antipolar orthorhombic (Pbca) ZrO2 with S on 6.25% of the anion sites, stress-free, Zr32O60S4 cell by DFT-LDA (remark: not checked against measurements) -> min(a$_{pc}$, b$_{pc}$, c$_{pc}$) 5.032 angstrom, intermediate pseudocubic lattice parameter 5.078 angstrom, longest pseudocubic lattice parameter 5.291 angstrom
a-InGaZnO (In:Ga:Zn = 3:2:1), O atom (bonded to 1 In, 1 Ga and 1 Zn at 1.79 to 2.06 Å), defect-free, melt-quenched sample 7 by r2SCAN with semicore states (remark: such values missed their lab check; a learned potential made the glass) -> nuclear quadrupole coupling constant C_Q of ¹⁷O 5.00 MHz
near-interface Ge vacancy in SiO$_2$/Ge(001), 0.8 Å into the Ge from interface 1, at a site bonded to 2 Ge + 2 O by HISS (remark: one site in one model; one charge is only metastable; the defect moves or rebonds away from this site; a nearby site is lower; a lower state of another sort isn't counted; includes a wider rearrangement of the stack; not converged with the cell's size; the same calculation in HSE06 missed its lab check) -> E(-2/-3) − E$_V$, with E$_V$ of Ge 0.94 eV
p(2×2)-reconstructed clean Si(100) with buckled dimers, one impact of a neutral 25 eV Kr atom, normally incident, aimed 1.79 Å from a top-layer Si atom and 0.84 Å from one 1.4 Å deep, substrate temperature 0 K, depths relative to the highest substrate atom, negative above it by r2SCAN molecular dynamics (remark: one trajectory, not a mean) -> ΔPE at 1.3 fs 0.00 eV, ΔPE at 9.8 fs 0.11 eV, ΔPE at 18.5 fs 0.58 eV, ΔPE at 27.2 fs 1.82 eV, ΔPE at 36.3 fs 4.07 eV, ΔPE at 46.3 fs 6.79 eV
a-InGaZnO (In:Ga:Zn = 3:1:1), O atom (neighbours In at 2.09 Å (which has 5 O), In at 2.14 Å (5 O), Zn at 2.21 Å (4 O), In at 2.21 Å (5 O); 2.48 Å from the defect) at an O vacancy with one H 2.9 Å away (charge -1; as H on metal; the missing O was bonded to 2 In, 1 Ga and 1 Zn; the metals nearest to the vacant site are Ga at 1.4 Å, In at 2.0 Å, In at 2.2 Å, Zn at 2.4 Å and Ga at 3.2 Å) by r2SCAN meta-GGA (remark: such values missed their lab check; a learned potential made the glass; the structure isn't a minimum in HSE06; it may ionize in a larger cell; metals trap two of the electrons, and in HSE06 such forms are almost never as stable as charge +1) -> nuclear quadrupole coupling constant C_Q of ¹⁷O 3.19 MHz, EFG asymmetry parameter η 0.56
adsorbed AlBrI on the Al-terminated ZrAl$_3$(110) slab in the D0₂₃ structure by r2SCAN+rVV10//rev-vdW-DF2 (remark: the same calculation in rev-vdW-DF2 missed its lab check) -> E$_f$ (vs. Al(s), HBr(g), HI(g), H$_2$(g)) -3.69 eV
aqueous cleavage of the Si-O bond of Si(C$_2$H$_5$)(CH$_3$)$_2$-OSiH$_3$ (a cluster model of a silylated oxide or low-k film) by F⁻, 1 M etchant, 3 more waters treated explicitly, associative channel by r2SCAN-D4/SMD//B3LYP-D4 (remark: this method missed its lab check) -> overall free-energy barrier ΔG‡ (25 °C, largest climb from the reactants or any earlier minimum) 91.1 kJ/mol, log10 of the per-bond transition state theory rate in s⁻¹ at 25 °C in 1 M etchant -3.2
hydroxylated α-Al$_2$O$_3$(0001) surface (15.3 bridging OH/nm²), etch step *Al + *OH + HF(g) + HF(g) → *Al-F + HF(g) + H2O(g) (HF turning OH into H2O, with a second HF as the proton's relay), 1.37 nm^2 surface supercell by HSE06-D3(BJ)//r2SCAN+rVV10 (remark: not checked against measurements; a barrierless path may exist; a better way to the gas may need less; a higher saddle may lie on the way; a lower path may exist; a surface atom is also pulled from its site; the saddle covers only a later part of the step) -> overall barrier including desorption (largest rise from any state to a later one) 3.31 eV
monoclinic HfO$_2$ (P2$_1$/c, #14), Sr substituting for Hf complexed with Nb substituting for Hf, charge -2, spin 1/2, about C1 symmetry, nucleus: Nb with 7 O at 1.93 to 2.32 Å, part of the defect and with the most spin by HSE06 hybrid DFT -> Voronoi spin population of the atom 0.757 electrons, s-orbital spin population in the atom's PAW sphere 0.005 electrons, p-orbital spin population in the atom's PAW sphere 0.006 electrons, d contribution to the site's PAW-sphere spin magnetisation 0.738 electrons
cubic Ni$_3$Si (Pm-3m, #221), rhodium impurity atoms dissolved, chemical potentials bounded by the elemental phases or spontaneous vacancy formation, competing compounds not considered by r2SCAN meta-GGA (remark: this method missed its lab check; this route is in doubt) -> equilibrium E$_a$ for Ni-vacancy-assisted diffusion from the ground-state site, Ni-rich 2.63 eV, equilibrium activation energy Q for diffusion via Ni vacancies in the Si-rich limit, measured from its lowest-energy site 2.05 eV
tetragonal NbAl$_3$ (I4/mmm, #139), Bi substituting for Al, lowest-energy inequivalent site by r2SCAN meta-GGA -> local magnetic moment on Bi 0 Bohr magnetons, trace of the relaxation volume tensor 10.8 Å3, minimum Bi-Al distance 2.84 angstrom, minimum Bi-Nb distance 2.90 angstrom
surface reaction CH$_3$CH$_2$OH* → CH$_2$CH$_2$OH* + H* on the (111) face of iridium at an initial methylcyclopentadienyl (MeCp) coverage of 1.9 nm⁻², cell cross-section 1.61 nm^2 by rev-vdW-DF2 (remark: this method missed its lab check on clean surfaces' barriers; any barrier to entering the layer is left out) -> TS energy vs. gas-phase reactant 0.21 eV
layered hexagonal (held flat) GaN with Lu on 33.3% of the cation sites, clamped to the wurtzite phase's (0001) plane at +1% biaxial strain, one quasi-random Ga32Lu16N48 cell by r2SCAN meta-GGA (remark: not checked against measurements) -> lattice parameter a 3.399 angstrom, c-axis length 4.967 angstrom
monoclinic ZrO2 (P21/c), Pt on Zr's site, net spin 2 μB at charge +2 and 1 μB at charge +1 by DD-r2SCAN (remark: the same atoms are lower as another defect; such values missed their lab check) -> lattice relaxation energy in charge state +2, starting from the relaxed structure of charge state +1 0.74 eV, electron–phonon coupling strength (Huang–Rhys factor) in charge state +2, from the geometry of charge state +1 15, effective vibrational energy ħΩ of the charge +2 state along the +2/+1 configuration coordinate 41 meV, lattice relaxation energy in charge state +1, starting from the relaxed structure of charge state +2 0.86 eV, electron–phonon coupling strength (Huang–Rhys factor) in charge state +1, from the geometry of charge state +2 18, effective vibrational energy ħΩ of the charge +1 state along the +2/+1 configuration coordinate 40 meV
hydroxylated α-cristobalite SiO$_2$(101) (single silanols, 4.9 OH/nm²), gain peak (mostly the O-H stretch of weakly hydrogen-bonded OH bonded to Hf) in the infrared difference spectrum (after less before, reacting groups only, field normal to the surface, 20 cm-1 line width) of the step O-Hf(C5H5)(NMe2)(OH)* + H2O → O-Hf(C5H5)(OH)2* + HNMe2 (earlier: HfCp(NMe2)3 binds at O-H and loses NMe2 as HNMe2, then H2O replaces the grafted group's NMe2 with OH, releasing HNMe2), supercell cross-section 1.6 nm² by r2SCAN+rVV10 (remark: not checked against measurements; the product may have lower forms) -> infrared intensity per cell of a single line as high as the gain peak 25 km/mol
a-InGaZnO (In:Ga:Zn = 2:3:1), O atom (bonded to 3 Ga; 2.76 Å from the defect) at an O vacancy holding two H (charge +2; as one H on metal and a hydroxyl; the missing O was bonded to 1 In, 2 Ga and 1 Zn; nearest metals Ga at 1.8 Å, Ga at 2.3 Å, In at 2.4 Å, Zn at 2.8 Å and Ga at 3.4 Å) by LAK on r2SCAN geometries (remark: such values missed their lab check; a learned potential made the glass) -> nuclear quadrupole coupling constant C_Q of ¹⁷O 4.61 MHz
clean GaN(10-10), ordered monolayer of the carboxylic acid C13H23F3O2 (R-COOH → RCOO* + H*, R = 12,12,12-trifluorododecyl, H* on a surface anion), 2.43 molecules/nm², 2 per cell by rev-vdW-DF2 -> number of gauche dihedrals in the tail chains 0 per cell, ⟨N$_{bonds}$⟩ (molecule–surface) 2 per molecule, mean bond length between adsorbate O and surface Ga 1.99 angstrom
amorphous indium gallium oxide with an atomic In:Ga ratio of 1:2, O atom (bonded to 1 In and 2 Ga; 2.58 Å from the defect) at interstitial H (charge -1; as a hydroxyl; nearest metals In at 2.5 Å, In at 2.5 Å, Ga at 2.5 Å, Ga at 2.6 Å and In at 2.6 Å) by r2SCAN meta-GGA (remark: such values missed their lab check; a learned potential made the glass; metals trap two of the electrons, and in HSE06 such forms are almost never as stable as charge +1) -> nuclear quadrupole coupling constant C_Q of ¹⁷O 5.06 MHz, EFG asymmetry parameter η 0.25
hafnon (HfSiO$_4$), Ti substituting for Hf complexed with F substituting for O, charge -1, spin 1, about Cs symmetry, nucleus: O with 1 Si at 1.61 Å, 1 Hf at 2.13 Å and 1 Ti at 2.26 Å, 2.26 Å from the atom with the most spin by DD-PBE0 on HSE06 geometries -> ¹⁷O Fermi contact term 3.69 MHz, anisotropic part b of the ¹⁷O hyperfine interaction (A∥ = a$_{iso}$ + 2b) 0.17 MHz, eQV_zz/h at the ¹⁷O nucleus -3.04 MHz, Voronoi spin population of the atom 0.028 electrons
aqueous oxidation of the Si-H bond of Si-H at a corner of a ten-atom cage cut from silicon and capped with H, as on a (111) face (a cluster model of silicon) by H2SO5, 3 additional explicit water molecules, 1 M preassociated etchant, single-step oxidation by LC-ωPBE-D3(BJ)/SMD//B3LYP-D4 (remark: this method missed its lab check; the change with temperature is unreliable; B3LYP-D4 and ωB97M-V disagree, so the saddle may be misplaced) -> log10(k$_{Eyring}$/s⁻¹) per bond at 80 °C with 1 mol/L pre-associated etchant -10.8, log10(k$_{Eyring}$/s⁻¹) per bond at 130 °C with 1 mol/L pre-associated etchant -8.9
amorphous indium zinc oxide with an atomic In:Zn ratio of 2:1, O atom (bonded to 2 In and 1 Zn at 2.04 to 2.12 Å), defect-free, melt-quenched sample 4 by r2SCAN with semicore states (remark: such values missed their lab check; a learned potential made the glass; the sign means little, as η is near 1) -> nuclear quadrupole coupling constant C_Q of ¹⁷O 5.01 MHz
regular Si-O bond in the near-interface region of SiO$_2$ on the polar surfaces of GaN, 1.4 Å into the amorphous SiO2 from interface 2, the N face, (000-1), of GaN against SiO2, total charge 0, reaction: Si-O + H2 → Si-H + H-O by r2SCAN+rVV10 + transition-state theory with a kT/h prefactor (remark: one path at one site in one model; the bonds that change differ from those named; may include a change elsewhere in the stack; not checked against measurements) -> log₁₀ of the forward reaction rate (s⁻¹) including zero-point energy at 125 °C -26.3, log₁₀ of the forward reaction rate (s⁻¹) including zero-point energy at 400 °C -10.0, log10(k$_{rev}$/s⁻¹) with zero-point energy correction at 125 °C -1.4, log10(k$_{rev}$/s⁻¹) with zero-point energy correction at 400 °C 4.7
decomposition CHCHCCH* → CHCCH* + CH* on MoSi$_2$(110) (tetragonal, Mo/Si-terminated) by harmonic transition-state theory on RPBE//rev-vdW-DF2 -> log10(k$_f$/s⁻¹) at 200 °C -1.9, log10(k$_f$/s⁻¹) at 300 °C 0.9, log10(k$_f$/s⁻¹) at 400 °C 2.8, log10 of the reverse rate constant in s⁻¹ at 300 °C, per site at unit coverages -3.0
Y impurity at the bcc-Mo Σ13(510)[001] STGB, one solute per 0.76 nm² of boundary area by r2SCAN meta-GGA (remark: this method missed its lab check) -> solute segregation energy to the lowest-energy site from a substitutional site in bulk Mo (negative if bound) -2.25 eV